Computed values

Q: What does HSE06 give for NaAlSiS4 (I-4, No. 82)?
A: The density is 2.066 g/cm³, the mean distance to the nearest neighbour is 2.234 Å, the lattice constant a is 6.140 Å, the lattice constant c is 8.798 Å and the mean distance from the Na site to its 4 nearest neighbours is 2.742 Å.

Q: What does HLE16 give for NaBaOH (P4/nmm)?
A: The mean electron effective mass is 0.75 m_e.

Q: What does PBEsol give for Cs3Rb2CuBiSb (R3m, No. 160)?
A: The volume is 41.4 Å³/atom.

Task: estimate the MVS result for BaMg2Ni3 (P4/mmm, No. 123).
Answer: density of states within about 0.2 eV of the Fermi level 0.801 states/eV per atom

Q: What does PBEsol give for Ni5Si3 (Cmmm, No. 65)?
A: The formation energy is -0.57 eV/atom.

Task: estimate the r2SCAN result for Cd4ZnS5 (I-4m2, No. 119).
Answer: lattice constant a 4.072 Å, lattice constant c 29.16 Å, density 4.639 g/cm³, mean distance to the nearest neighbour 2.489 Å, shortest distance from S to its first shell of neighbours 2.374 Å and longest distance from S to its first shell of neighbours 2.541 Å

Task: estimate the MEAM (force field) result for Ti7Ni6 (R-3m) (+1.5% biaxial strain in the (0001) plane, other dimensions held).
Answer: energy relative to the unstrained cell 6.770 meV/atom and mean in-plane stress, positive in tension 5.077 GPa

Q: What does BEEF-vdW give for HfTiVSe6 (Cm, No. 8) (+3% strain applied along the [010] axis)?
A: The volume is 25.1 Å³/atom.

Q: What does r2SCAN give for Co6CuAg (Pmm2, No. 25) (pressurized to 2.5 GPa)?
A: The density of states within about 0.2 eV of the Fermi level is 0.665 states/eV per atom, the spin polarisation near the Fermi level is -57.86 % and the largest spin moment on one atom is 2.031 μB.

Q: What does r2SCAN give for Cs4MgCdPb2 (C2/m, No. 12)?
A: The mean electron effective mass is 0.56 m_e.

Q: What does PBEsol+D3(BJ) give for MgCd3Zn2Se6 (Cm, No. 8)?
A: The mean electron effective mass is 0.09 m_e.

Q: What does optB86b-vdW give for Ni3In (Pm-3m) (+3% shear strain between [001] and [110])?
A: The net magnetic moment is 0.18 μB/atom.